First-principles data

Within RPA@r2SCAN, tetragonal ordered Cd0.5Hg0.5S (P-4m2) is found to have an enthalpy of mixing ΔH_mix from the F-43m end members CdS and HgS of -1.305 meV per atom.